Calculated properties

HSE06 ΔSCF on r2SCAN geometries predicts that a Ga atom (with a share of the trapped electrons; neighbours O at 2.01, 2.04, 2.05 and 2.13 Å; nearest metal Zn at 2.69 Å; 1.56 Å from the defect) at an O vacancy (charge 0; the missing O was bonded to 2 Ga and 1 Zn; nearest metals Zn at 1.5 Å, Ga at 1.6 Å, Ga at 2.3 Å, Ga at 2.5 Å and Ga at 3.4 Å) in amorphous In-Ga-Zn oxide (In:Ga:Zn = 2:1:1) (remark: not checked against measurements; a learned potential made the glass) has a core-level Ga 2p binding-energy shift (relative to its element's mean in the defect-free film) of -0.38 eV. r2SCAN-D4//ωB97X-D3(BJ) predicts that the gas-phase dissociative electron attachment e⁻ + TaCl3(OtBu) → TaCl2(OtBu) + Cl⁻ (remark: not checked against measurements) has a thermochemical threshold energy at 0 K of 0.86 eV. GGA-PBEsol predicts that polar orthorhombic (Pca21) HfO2 with Ba on 3.12% of the cation sites and compensating vacancies on 1.56% of the O sites ((111) film at +3% biaxial strain, one quasi-random Hf31BaO63 cell, uniform polarization reversal with the polar and spacer layers swapping roles) (remark: the same calculation in r2SCAN+rVV10 missed its lab check; real films switch at far lower fields) has an intrinsic coercive field from the path's steepest slope (forward) of 9.5 MV/cm and an intrinsic coercive field from the path's steepest slope (backward) of 10.3 MV/cm. ωB97M-V//r2SCAN+rVV10 predicts that the reaction Hf(NEtMe)4 → HfC12H32N4(H)* (in which the surface's O-H bond parts, with what it took from the surface in brackets; Hf(NEtMe)4 = tetrakis(ethylmethylamido)hafnium) at a full inhibitor layer of acetylacetone (enol) (bound by Hacac + OH* → C5H7O2* + H2O; 3.3 per nm²), less one molecule per cell, on amorphous HfO2 surface bearing 6.7 OH groups per nm² (1.19 nm² cell) (remark: not checked against measurements; one patch of a glass that a learned potential made) has a transition-state energy (relative to the separated reactants) of 0.02 eV and a shift of the transition-state energy by the inhibitor (inhibited less uninhibited surface, each at its best site) of 1.67 eV. r2SCAN + a Boltzmann size-effect model predicts that WAlB MAB phase ((011) top surface, current along [100], single crystal with fully diffuse surfaces) (remark: not checked against measurements; its bulk resistivity comes from a calculation that missed its lab check) has a square-wire resistivity at 295 K (5 nm wide) of 31.9 μΩ cm, a square-wire resistivity at 295 K (10 nm wide) of 22.0 μΩ cm and a square-wire resistivity at 295 K (20 nm wide) of 16.8 μΩ cm. ωB97M(2)//PBE0-D3(BJ) gives the gas-phase reaction La(NEtMe)3 → LaH(NEtMe)2 + MeN=CHMe (remark: not checked against measurements) a reaction enthalpy at 298 K of 173.1 kJ/mol. GGA-PBEsol gives the {100}-microfaceted close-packed step (A step) on the (111) surface of Rh (Fm-3m, no. 225) (unreconstructed, one layer high, from the vicinal (223) surface with terraces 10.8 Å wide) a lowering of the step energy by relaxation (per period) of 68 meV, a number of missing neighbours per period (within 3.20 Å, beyond the terraces') of 2, a step period of 2.67 Å and a step height of 2.18 Å. r2SCAN (VASP) predicts that Hf_Al at the (111) intrinsic stacking fault in Al (Fm-3m, no. 225) (remark: this method missed its lab check; the reference site may not be converged) has a change in the fault energy per 1% of sites (estimated for a dilute random solution) of -13.2 mJ/m². transition-state theory on r2SCAN+rVV10 (no better than guessing on published processes) gives the initial uptake of bis(2,4-dimethylpentadienyl)ruthenium after the inhibitor (dimethylamino)trimethylsilane (100 Pa; a layer with a one-molecule gap in each cell wherever it stays) on adsorbate-free Ru(0001) against non-crystalline Si3N4 with 4.3 NH2 and 4.3 NH per square nanometre (precursor at 10 Pa) (remark: this method missed its lab check on sticking probabilities; first steps on ideal surfaces, not a film's selectivity; one patch of a glass that a learned potential made; the slab has a lower form; this approach missed its lab check on selectivity; uptake on Ru(0001) may be too high) a log10 of the uptake rate on Ru(0001) over that on Si3N4 (150 °C) of 13.4, a log10 of the uptake rate on Ru(0001) over that on Si3N4 (250 °C) of 10.5 and a log10 of the uptake rate on Ru(0001) over that on Si3N4 (350 °C) of 8.7. transition-state theory on rev-vdW-DF2//r2SCAN+rVV10 predicts that H2 adsorbed on bare Ru(0001) surface (1.01 nm² cell, gas at 10 Pa) (remark: this method missed its lab check on desorption; the adsorbed molecule has a nearly broken bond) has a log10 of the equilibrium fractional coverage by the intact molecule, ignoring reactions (250 °C) of -5.0. r2SCAN with semicore states predicts that an O atom (bonded to 2 In, 1 Ga and 1 Zn at 1.92 to 2.29 Å) in amorphous InGaZnO4 of low density (4.75 g/cm³) (defect-free, quenched sample 1) (remark: such values missed their lab check; a learned potential made the glass) has a quadrupole coupling C_Q of ¹⁷O of -2.23 MHz. PBE0-D3(BJ)//ωB97X-D3(BJ) gives the gas-phase dissociation SiEtCl → SiEt + Cl (remark: not checked against measurements) a bond dissociation energy at 0 K of 4.49 eV. CCSD(T)//ωB97X-D3(BJ) gives the dissociative attachment process e + AsHBr → Br⁻ + AsH in the gas phase (remark: not checked against measurements) a thermochemical threshold energy at 0 K of -0.77 eV. a collision-limit estimate on ωB97M(2)//PBE0-D3(BJ) gives the gas-phase reaction W(nPr)Cl5 → WCl5 + nPr (remark: not checked against measurements; spin-orbit coupling is treated only roughly) a log10 of an upper bound on the high-pressure rate constant in s⁻¹ (200 °C) of 7.5, a log10 of an upper bound on the high-pressure rate constant in s⁻¹ (300 °C) of 9.7 and a log10 of an upper bound on the high-pressure rate constant in s⁻¹ (400 °C) of 11.2. transition-state theory on rev-vdW-DF2//r2SCAN+rVV10 gives the reaction [C4H7O]* + Mo(PhEt)2 → [C4H7O]Mo(PhEt)* + PhEt (Mo(PhEt)2 = bis(ethylbenzene)molybdenum) at a full inhibitor layer of butanal (bound by butanal → C4H7O* + ½ H2; 4.0 per nm²) on bare W(110) surface (1.48 nm² cell, gas at 10 Pa) (remark: not checked against measurements; a structure isn't fully relaxed; from a constrained structure, not a true saddle; the separated products may be too high; with estimated vibrations) a log10 of the net rate per site in s⁻¹, ignoring competing reactions (150 °C) of -18.0, a log10 of the net rate per site in s⁻¹, ignoring competing reactions (250 °C) of -15.2 and a log10 of the net rate per site in s⁻¹, ignoring competing reactions (350 °C) of -13.2. r²SCAN predicts that In-doped Si3Ge (P-4m2, 1.56% of Ge sites substituted, 1.9×10²⁰ cm⁻³) (ordered alloy, periodic array of neutral dopants, at the undoped r2SCAN lattice, no spin-orbit coupling) (remark: the same calculation in HSE06 missed its lab check) has an optical effective mass (undoped host with as many holes in rigid bands) of 0.315 m_e and a unscreened plasma energy (undoped host with as many holes in rigid bands) of 0.908 eV. r2SCAN+rVV10 predicts that samarium-doped HfO2 in the polar Pca2_1 phase, Sm on 6.25% of cation sites with compensating V_O on 1.56% of O sites (stress-free, one quasi-random Hf30Sm2O63 cell, uniform polarization reversal with oxygen crossing the cation planes, through Pbcm) has a mean travel of the anions relative to the cations of 0.698 Å and an effective charge of an anion over its travel of -2.04 e. ωB97M-V//r2SCAN+rVV10 gives the reaction Ni(OCH3)2* → Ni vacancy + Ni(OCH3)2(g) at a top Ni atom (originally bonded to 5 Cl) on (10-14)-oriented NiCl2 surface (1.44 nm² cell) (remark: not checked against measurements) a desorption energy of the etch product of 4.31 eV. LAK on r2SCAN geometries gives a Zn atom (neighbours O at 1.93, 2.02, 2.03 and 2.32 Å; H at 1.82 Å; nearest metal Ga at 2.96 Å; 1.82 Å from the defect) at an O vacancy holding one H (charge 0; as H on metal; the missing O was bonded to 1 In, 1 Ga and 1 Zn; nearest metals Zn at 1.8 Å, Ga at 1.8 Å, In at 2.5 Å, Ga at 3.1 Å and Zn at 3.2 Å) in amorphous InGaZnO_x (In/Ga/Zn molar ratio 1/3/2) (remark: a learned potential made the glass; this form is never the stable one in HSE06) a net s spin on the atom (in its PAW sphere) of 0.007 electrons, a net p spin on the atom (in its PAW sphere) of 0.007 electrons and a net d spin on the atom (in its PAW sphere) of 0.006 electrons. r2SCAN+rVV10 predicts that the reaction In-O + HF → In-F + H-O of one molecule with one In-O bond in a-In2O3 (at one 2.24 Å bond picked for a low transition state, with the attacked In bonded to 5 O, and the leaving O to 4 In at angles of 97°, 101° and 135° to the bond) (remark: a learned potential made the glass; other bonds change too; the molecule falls apart with no barrier) has a zero-point correction to the reaction energy (from the free gas and the empty glass) of 0.13 eV. CCSD(T)//ωB97X-D3(BJ) gives the gas-phase dissociative electron attachment e⁻ + NbOBr3 → NbBr3 + O⁻ (remark: not checked against measurements; some of this molecule's thresholds have a large triples correction) a thermochemical threshold energy at 0 K of 6.25 eV. CCSD(T)//ωB97X-D3(BJ) gives the gas-phase electron-impact dissociative ionization RuO2F + e⁻ → F⁺ + RuO2 + 2e⁻ (remark: not checked against measurements; some of this molecule's thresholds have a large triples correction) a thermochemical threshold energy at 0 K of 21.46 eV. rev-vdW-DF2//r2SCAN+rVV10 gives the reaction AlI2* + F* + SiI4(g) → AlI3* + SiFI3(g) at a top Al atom (originally bonded to 3 O and 3 F) on fluorinated alpha-Al2O3(0001), 15.3 F/nm² (1.37 nm² cell) (remark: not checked against measurements) a reaction energy of the ligand's uptake of 0.37 eV. rev-vdW-DF2 gives N2_ads → 2 N_ads on Mo(110) (NH precoverage = 7.1 nm⁻²) (1.12 nm² cell) (remark: this method missed its lab check on clean surfaces' barriers; the layer has a lower arrangement that the search missed; the layer rearranges into a higher form than its reference, and a lower one may exist; the search may have missed a lower arrangement of the layer) an activation barrier from the adsorbed reactant of 0.66 eV, a reverse activation barrier from the separately adsorbed products of 2.85 eV and an energy of the transition state less that on the clean surface, both relative to the gas of 0.54 eV.